Simulation summary

Within GGA-PBEsol, hafnium zirconium oxide (HfZrO$_{4}$) (I4$_{1}$/a, tetragonal) is found to have an energy of mixing from HfO2 and ZrO2 in the P42/nmc structure of 0.360 meV/atom.